Computed values

## YRh2GaSi (P4/nmm)
PBEsol results
elastic constant C33: 203.9 GPa
elastic constant C44: 50.80 GPa
Poisson's ratio ν_H in the Hill approximation: 0.369
aggregate compressional wave velocity V_P: 5.281 km/s
polycrystalline shear wave velocity: 2.407 km/s
Debye temperature derived from elastic moduli: 316.3 K

## RuIr2NiAl4 (P4mm)
PBEsol results
elastic constant C33: 382.1 GPa
elastic constant C44: 129.6 GPa
Poisson's ratio ν_H in the Hill approximation: 0.263
aggregate compressional wave velocity V_P: 6.067 km/s
polycrystalline shear wave velocity: 3.441 km/s
Debye temperature derived from elastic moduli: 485.5 K

## Ca4Ag2AuBi (R-3m)
r2SCAN results
elastic constant C33: 47.48 GPa
elastic constant C44: 20.08 GPa
Poisson's ratio ν_H in the Hill approximation: 0.300
aggregate compressional wave velocity V_P: 3.243 km/s
polycrystalline shear wave velocity: 1.735 km/s
Debye temperature derived from elastic moduli: 194.6 K

## Ti4GeN3 (P63/mmc)
HSE06 results
elastic constant C33: 400.0 GPa
elastic constant C44: 163.5 GPa
Poisson's ratio ν_H in the Hill approximation: 0.244

## Mg3Zr4 (P63/m)
PBEsol results
elastic constant C33: 139.9 GPa
elastic constant C44: 31.30 GPa
Poisson's ratio ν_H in the Hill approximation: 0.284
aggregate compressional wave velocity V_P: 5.048 km/s
polycrystalline shear wave velocity: 2.773 km/s
Debye temperature derived from elastic moduli: 328.4 K

## SrPtZn (P-62m)
PBEsol results
elastic constant C33: 125.6 GPa
elastic constant C44: 45.49 GPa
Poisson's ratio ν_H in the Hill approximation: 0.329
aggregate compressional wave velocity V_P: 3.456 km/s
polycrystalline shear wave velocity: 1.744 km/s
Debye temperature derived from elastic moduli: 210.5 K

## PdPt2Si2 (P4/mbm)
PBEsol results
elastic constant C33: 252.4 GPa
elastic constant C44: 44.10 GPa
highest zone-center phonon frequency of the computed cell: 432.8 1/cm
Poisson's ratio ν_H in the Hill approximation: 0.402
aggregate compressional wave velocity V_P: 4.630 km/s
polycrystalline shear wave velocity: 1.872 km/s

## Mg5Sc4 (I4/mmm)
HSE06 results
elastic constant C33: 88.13 GPa
elastic constant C44: 44.47 GPa
Poisson's ratio ν_H in the Hill approximation: 0.311

## HfTi7Al2N6 (P3m1)
PBEsol results
elastic constant C33: 374.7 GPa
elastic constant C44: 164.8 GPa
Poisson's ratio ν_H in the Hill approximation: 0.202

## CsGeSbBr6 (P312)
PBEsol results
elastic constant C33: 11.80 GPa
elastic constant C44: 4.88 GPa
Poisson's ratio ν_H in the Hill approximation: 0.360
aggregate compressional wave velocity V_P: 2.120 km/s
polycrystalline shear wave velocity: 0.992 km/s
Debye temperature derived from elastic moduli: 97.25 K

## V5RhPt4 (P4/mmm)
PBEsol results
elastic constant C33: 451.0 GPa
elastic constant C44: 171.0 GPa
Poisson's ratio ν_H in the Hill approximation: 0.267
aggregate compressional wave velocity V_P: 5.802 km/s
polycrystalline shear wave velocity: 3.272 km/s
Debye temperature derived from elastic moduli: 453.4 K

## Ba2Zn2SiSn (P-6m2)
PBEsol results
elastic constant C33: 62.56 GPa
elastic constant C44: 28.60 GPa
Poisson's ratio ν_H in the Hill approximation: 0.240
aggregate compressional wave velocity V_P: 3.882 km/s
polycrystalline shear wave velocity: 2.270 km/s
Debye temperature derived from elastic moduli: 246.1 K

## Sr5MgIn4 (P4/mmm)
PBEsol results
elastic constant C33: 38.10 GPa
elastic constant C44: 29.82 GPa
Poisson's ratio ν_H in the Hill approximation: 0.269

## Ti2Co2Cu (P4/mbm)
r2SCAN results
elastic constant C33: 295.5 GPa
elastic constant C44: 68.61 GPa
Poisson's ratio ν_H in the Hill approximation: 0.323
aggregate compressional wave velocity V_P: 6.117 km/s
polycrystalline shear wave velocity: 3.126 km/s
Debye temperature derived from elastic moduli: 444.0 K

## Sc2NiAl4Ge2 (I4/mmm)
PBEsol results
elastic constant C33: 219.6 GPa
elastic constant C44: 51.27 GPa
Poisson's ratio ν_H in the Hill approximation: 0.251
aggregate compressional wave velocity V_P: 6.441 km/s
polycrystalline shear wave velocity: 3.715 km/s
Debye temperature derived from elastic moduli: 480.9 K

## Cd4ZnSe2Te3 (R3m)
PBEsol results
elastic constant C33: 79.19 GPa
elastic constant C44: 13.22 GPa
Poisson's ratio ν_H in the Hill approximation: 0.348
aggregate compressional wave velocity V_P: 3.431 km/s
polycrystalline shear wave velocity: 1.656 km/s
Debye temperature derived from elastic moduli: 177.4 K